gaseous Co(SiCl3)(CO)2 (name: dicarbonyl(trichlorosilyl)cobalt) was studied in ωB97M-V//ωB97X-D3(BJ), where its Co 3d share of the extra electron's orbital in the relaxed anion equals 42 %, its C 2p share of the extra electron's orbital in the relaxed anion equals 25 %, its O 2p share of the extra electron's orbital in the relaxed anion equals 14 %, its Si 3s share of the extra electron's orbital in the relaxed anion equals 5 %, its share of the extra electron's orbital in the relaxed anion that lies outside the free atoms' occupied shells equals 5 % and its root-mean-square radius of the extra electron's orbital in the relaxed anion equals 1.8 Å. gaseous Co(CO)2(NO)(NCMe) (name: (acetonitrile)dicarbonyl(nitrosyl)cobalt) was studied in ωB97M-V//ωB97X-D3(BJ) (remark: spin-contaminated; the ion is at best metastable), where its Co 3d share of the extra electron's orbital in the relaxed anion equals 76 %, its N 2p share of the extra electron's orbital in the relaxed anion equals 9 %, its C 2p share of the extra electron's orbital in the relaxed anion equals 5 % and its root-mean-square radius of the extra electron's orbital in the relaxed anion equals 1.4 Å. gaseous Co(CO)(NO)(PH3) (name: carbonyl(nitrosyl)(phosphine)cobalt) was studied in ωB97M-V//ωB97X-D3(BJ) (remark: spin-contaminated), where its Co 3d share of the extra electron's orbital in the relaxed anion equals 87 %, its Co 4s share of the extra electron's orbital in the relaxed anion equals 10 % and its root-mean-square radius of the extra electron's orbital in the relaxed anion equals 1.0 Å.